Computed values

Formula	Symmetry	Functional	Result
Cr-Ru compound CrRu	Cmmm, No. 65	DFT-r2SCAN	chromium 3d occupation number per atom 5.0; band center ε_3d − EF of occupied Cr states -2.19 eV; ruthenium 4d occupation number per atom 7.3; band center ε_4d − EF of occupied Ru states -2.83 eV
tantalum gallium germanide (Ta5Ga2Ge)	I4/mcm, No. 140	DFT-r2SCAN	tantalum 5d occupation number per atom 4.0; band center ε_5d − EF of occupied Ta states -2.11 eV; gallium 4s occupation number per atom 1.0; band center ε_4s − EF of occupied Ga states -7.38 eV; gallium 4p occupation number per atom 2.4; band center ε_4p − EF of occupied Ga states -3.25 eV